With PBEsol, we obtain for a (11$\bar{2}$0)-oriented film of ZnMn$_2$C (thickness ≈ 8 Å, indices referred to the ordered cell, Cr substituted for the outermost Mn) a vacuum work function of 4.32 eV. With PBEsol, we obtain for tetragonal NiY$_5$Se$_4$(110) surface (I4/m, no. 87) (12.6 Å thin film) a vacuum work function of 3.21 eV. Calculations on a neutral Nb antisite on the Ta site (NbTa) (next to 12 Co, 3 Ta and 1 W) in trigonal Co$_8$WNbTa$_2$ (P3m1, no. 156) (36-site supercell) with r2SCAN yield a mean outward displacement of first-shell atoms from the defect site of 0.003 angstrom and a maximum host-atom displacement Δr$_{max}$ of 0.012 angstrom. Calculations on tetragonal Ti$_3$Zr$_5$Ni$_8$ (I4/mmm, no. 139) with PBEsol+DMFT yield a maximum long-time d-shell magnetic moment in the paramagnetic phase of 0.911 μ_B, a largest instantaneous d-shell magnetic moment of 1.818 μ_B and a quasiparticle mass enhancement factor m*/m$_b$ of 1.395. Calculations on a neutral H interstitial in WMo2VTe8 (P-6m2) (36-atom cell) with PBE0 (remark: doubtful: the moment doesn't fit the electron count, so bands are partly filled on this k-mesh) yield a total magnetic moment per cell of 0.500 μ_B and a largest single-site spin moment (m$_{max}$) of 0.323 μ_B. Calculations on Fe incorporated on the Ga sublattice (FeGa) in hexagonal GaYO$_3$ (P6$_3$cm, no. 185) (1 of 6 replaced) with PBEsol yield a total magnetic moment per cell of 5 μ_B and a largest single-site spin moment (m$_{max}$) of 3.748 μ_B. With r2SCAN, we obtain for hexagonal RhMg$_2$(10$\bar{1}$0) surface (P$\bar{6}$2m, no. 189) (12.9 Å thin film) a DOS near E$_F$ (about ±0.2 eV) of 0.317 states/eV per atom. With PBEsol, we obtain for a neutral B vacancy (next to 4 P) in AlB2P2As (P21) (48-atom cell, from the pure elements) an E$_f$ of 1.74 eV. With HSE06, we obtain for orthorhombic MoTi (Pmmn, no. 59) (remark: doubtful: it includes the strain energy of another functional's geometry) a formation energy from the elements of -0.05 eV per atom. Calculations on tetragonal Cu$_2$Ag$_3$ (I4/mmm, no. 139) with HSE06 yield a theoretical bandgap of 0.00 eV. Calculations on Na3H2I (Immm) with WC yield a theoretical bandgap of 3.48 eV. Calculations on rhombohedral Ga$_2$Zn$_2$LaCa$_2$ (R$\bar{3}$m, no. 166) with PBEsol (remark: without LO-TO splitting) yield a highest optical phonon frequency at Γ of 206 cm⁻¹. With HSE06, we obtain for monoclinic Ga$_2$PSb(010) surface (Cm, no. 8) (10.2 Å thin film) a theoretical bandgap of 1.31 eV. Calculations on Br substituting for S in MgAg2TiS4 (I-4) (1 in 16) with HSE06 yield a theoretical maximum bandgap in the neighbourhood of the Fermi energy of 1.615 eV, a theoretical highest occupied to lowest unoccupied eigenvalue gap of 1.615 eV, a total magnetic moment per cell of 1 μ_B and a largest single-site spin moment (m$_{max}$) of 0.836 μ_B. Calculations on Cd3ZnTe4 (Pm) with SCAN0 yield a theoretical maximum bandgap in the neighbourhood of the Fermi energy of 2.456 eV and a theoretical highest occupied to lowest unoccupied eigenvalue gap of 2.456 eV. Calculations on the neutral H interstitial ($\mathrm{H_{i}}$) in rhombohedral Sr$_2$TeBr$_2$ (R$\bar{3}$m, no. 166) (35-atom supercell, referenced to the pure elements) with rVV10 yield an E$_f$ of 1.68 eV. Calculations on tetragonal TaHf$_4$N$_4$(101) surface (I4/m, no. 87) (11.4 Å thin film) with r2SCAN+SOC yield a vacuum work function of 3.42 eV. With PET-MAD-S 1.6 (machine-learned potential), we obtain for a neutral Cu antisite on the Ag site (CuAg) (5-fold site) in tetragonal Sn$_4$CuAg$_3$La$_2$ (P$\bar{4}$m2, no. 115) (30-atom supercell, referenced to the pure elements) an E$_f$ of -0.27 eV. Calculations on a neutral Pb antisite on the Te site (PbTe) in orthorhombic Pb$_2$SeTe (Pmmn, no. 59) (32-site supercell) with SCAN (remark: doubtful) yield a total magnetic moment per cell of 0.255 μ_B and a largest single-site spin moment (m$_{max}$) of 0.081 μ_B. Calculations on rhombohedral InKSbH (R3m, no. 160) with PBEsol yield a B$_0$ of 23 GPa. With v2-sregTM, we obtain for tetragonal Sc$_2$Te (P4/nmm, no. 129) a DOS near E$_F$ (about ±0.4 eV) of 0.884 states/eV per atom. Calculations on a (11$\bar{2}$0)-oriented film of Cu$_3$Sr (approx. thickness 10 Å, Au instead of the outermost Cu) with PBEsol (remark: doubtful) yield a DOS near E$_F$ (about ±0.2 eV) of 0.432 states/eV per atom. With PBEsol, we obtain for tetragonal Al$_4$CuRh$_5$(110) surface (P4/mmm, no. 123) (8.4 Å thin film) a theoretical bandgap of 0.00 eV. Calculations on the neutral O interstitial ($\mathrm{O_{i}}$) in cubic Zn$_3$Pt (Pm$\bar{3}$m, no. 221) (32-site supercell) with HSE12s (remark: doubtful) yield a DOS near E$_F$ (about ±0.4 eV) of 0.202 states/eV per atom. With PET-MAD-S 1.6 (machine-learned potential), we obtain for rhombohedral Ga$_3$InN$_2$As$_2$(11$\bar{2}$0) surface (R3m, no. 160) (3.6 Å thin film) a surface energy σ of 0.06 J m⁻². With HSE06, we obtain for tetragonal CuMo(110) surface (P4/mmm, no. 123) (9.0 Å thin film) a theoretical bandgap of 0.00 eV. With vdW-DF2, we obtain for Ce incorporated on the Ba sublattice (CeBa) in Ruddlesden-Popper ZrBa$_2$O$_4$ (1 of 10 replaced) (remark: doubtful: the moment doesn't fit the electron count, so bands are partly filled on this k-mesh) a theoretical maximum bandgap in the neighbourhood of the Fermi energy of 3.255 eV and a theoretical highest occupied to lowest unoccupied eigenvalue gap of 0.000 eV. With LDA, we obtain for As incorporated on the S sublattice (AsS) in triclinic SiSSe (P$\bar{1}$, no. 2) (1 of 12 replaced) (remark: doubtful: it includes the strain energy of another functional's geometry) a ΔE$_{sub}$ of 2.22 eV. Calculations on orthorhombic Ir$_3$B$_2$(010) surface (Fdd2, no. 43) (6.0 Å thin film) with HSE06 yield a vacuum work function of 5.20 eV. With r2SCAN, we obtain for the (10-10) surface of NiAgCu4 (P-3m1) (9.0 Å film) a surface energy σ of 1.45 J m⁻². Calculations on tetragonal RuTi$_2$Si$_2$ (P4/mbm, no. 127) with r2SCAN yield an atomic volume of 14.5 Å³ per atom. With SCAN+rVV10, we obtain for the neutral O interstitial ($\mathrm{O_{i}}$) in hexagonal AlCrLa$_3$S$_7$ (P6$_3$, no. 173) (24-site supercell) a total magnetic moment per cell of 8.001 μ_B and a largest single-site spin moment (m$_{max}$) of 3.634 μ_B.